First-principles data

A substitutional scandium impurity at the hafnium site in hafnium oxide in Pca21 (charge +1, spin 1, about C1 symmetry, nucleus: O with 3 Hf at 2.03 to 2.23 Å, 2.57 Å from the atom with the most spin) was studied in DFT-HSE06 (remark: a lower, rearranged state exists; the electron may be partly the host's own), where its ¹⁷O principal hyperfine coupling constant (smallest in magnitude) equals 0.55 MHz, its ¹⁷O HFC principal value Aii (second largest in magnitude) equals 0.79 MHz, its largest-magnitude principal value of the ¹⁷O hyperfine tensor equals -23.2 MHz and its core-polarization contribution to the ¹⁷O isotropic hyperfine coupling constant equals 6.72 MHz.